DFT results

Q: What does Boltzmann equation in the hybrid HSE06, with Rh's mass set to 192.2 give for CdRh2Se4 in Fd-3m (temperature: 300, grain: 50, mass of: Rh, mass: 192.2)?
A: The mean lattice thermal conductivity in grains of 50 nm at 300 K by the Boltzmann equation in HSE06, with one element's mass changed is 4.10 W/(m K).